DFT results

Q: What does r2SCAN give for the (110) surface of Ti3P (space group #86) (outermost layer 2 Ti, subsurface TiP)?
A: The scalar surface stress ½ Tr f (positive if tensile) is 0.4 N/m.

Task: estimate the r2SCAN result for the (101) surface of YIrAl (space group #62) (outermost layer YIr, subsurface Y).
Answer: work function Φ 3.2 eV

Task: estimate the PBE0 result for Si_{Y}–Ca_{Y} in C-type yttrium oxide.
Answer: E_b for (Ca_{Y}–Si_{Y})[+] from Ca_{Y}[−] + Si_{Y}[2+] (isolated defects minus complex) 0.84 eV, E_b for (Ca_{Y}–Si_{Y})[0] from Ca_{Y}[−] + Si_{Y}[+] (isolated defects minus complex) 0.47 eV and E_b for (Ca_{Y}–Si_{Y})[2−] from Ca_{Y}[−] + Si_{Y}[−] (isolated defects minus complex) -0.18 eV

Task: estimate the HSE06 result for the (100) surface of CsAl(NH2)4 (space group #85) (outermost layer H, subsurface NH, from the bulk band edges).
Answer: CBM depth below vacuum 0.0 eV

Q: What does r2SCAN+U give for a chemically disordered alloy of NiMgGeO4 (space group #227)?
A: The E_form is -2.1 eV per atom.

Q: What does r2SCAN+U give for the (21-30) surface of 2H-barium manganite (space group #194) (outermost layer O, subsurface O, Ba and O)?
A: The filled surface-state level above E_v is 0.81 eV and the scalar surface stress ½ Tr f (positive if tensile) is -0.1 N/m.

When ZnAl2Se4 (Fd-3m) is measured, the density is 4.84 g/cm³ (spinel, metastable high-pressure phase, X-ray density).
Task: estimate the r2SCAN result for zinc aluminum selenide (space group #227).
Answer: hull distance 42 meV per atom, cohesion energy 3.63 eV per atom and crystal density 4.87 g/cm3

Q: What does HSE06 give for the (110) surface of CuGaTeSe (space group Cc) (ending in Cu over Te, from the bulk band edges)?
A: The CBM depth below vacuum is 4.0 eV.